According to r2SCAN+rVV10, LiVF3 [P-31c] has a ρ_calc of 3.64 g/cm³, an energy relative to competing phases of 40 meV atom⁻¹ and a cohesive energy E_c of 4.92 eV per atom.
At the r2SCAN+D4 level, SF2 [P21] shows a volume per atom of 15.9 A^3/atom.
At the r2SCAN+D4 level, HgH2 [Cmc21] shows a lattice energy U_L of 38.6 kJ mol⁻¹.
At the DFT (PBE) level, Ta2V3Al15 [I4/mmm] shows a rigidity modulus of 101 GPa and a Young's modulus of elasticity of 238 GPa.
At the hybrid DFT (HSE06) level, PbPtF4 [I4/mcm] shows a formation enthalpy of -1.80 eV per atom.
According to r2SCAN+rVV10, AgSc2Se4 [Fd-3m] has a volume per atom of 24.6 A^3/atom.
At the DFT (r2SCAN) level, Si2SbAs [R3m] shows a formation enthalpy of 0.04 eV per atom.
At the r2SCAN+rVV10 level, ZrTc2Te [Fm-3m] shows a formation enthalpy of -0.23 eV per atom.